Calculated properties

HSE06 hybrid DFT run on monoclinic HfO2 (P21/c), La on Hf's site next to La on Hf's site, charge -1, spin 1/2, about C1 symmetry, nucleus: O with 3 Hf at 2.06 to 2.13 Å, 2.51 Å from the atom with the most spin (remark: this charge is never the stable one) finished: ¹⁷O principal hyperfine coupling constant (smallest in magnitude) = -4.49 MHz, intermediate-magnitude principal value of the ¹⁷O hyperfine tensor = -4.56 MHz, ¹⁷O principal hyperfine coupling constant (largest in magnitude) = -45.2 MHz, core-polarisation term of the isotropic ¹⁷O HFCC = 11.2 MHz
HSE06 hybrid DFT run on theta-alumina, substitutional N on the O site next to substitutional N on the O site, charge +1, spin 1/2, on the O site with 3 Al at a mean 1.79 Å and the O site with 3 Al at a mean 1.79 Å, about C2h symmetry, nucleus: O with 3 Al at 1.75 to 1.89 Å, 2.98 Å from the atom with the most spin, mean of 4 alike (remark: this charge is never the stable one) finished: ¹⁷O principal hyperfine coupling constant (smallest in magnitude) = -1.83 MHz, intermediate-magnitude principal value of the ¹⁷O hyperfine tensor = -1.86 MHz, ¹⁷O principal hyperfine coupling constant (largest in magnitude) = -7.86 MHz, core-polarisation term of the isotropic ¹⁷O HFCC = 1.37 MHz
HSE06 hybrid DFT run on cubic yttrium oxide (Ia3̄), substitutional N on the O site next to substitutional Ge on the Y site, charge +3, spin 1/2, on the Y site with 6 O at a mean 2.28 Å, about C1 symmetry, nucleus: O with 1 Ge at 1.93 Å and 3 Y at 2.35 to 2.40 Å, 2.93 Å from the atom with the most spin finished: ¹⁷O principal hyperfine coupling constant (smallest in magnitude) = -1.57 MHz, intermediate-magnitude principal value of the ¹⁷O hyperfine tensor = -1.72 MHz, ¹⁷O principal hyperfine coupling constant (largest in magnitude) = -8.48 MHz, core-polarisation term of the isotropic ¹⁷O HFCC = 1.60 MHz